Calculated properties

[PBE] Na2Te (Fm-3m), (110) surface, 7.8 Å film: surface energy per unit area = 0.27 J m⁻²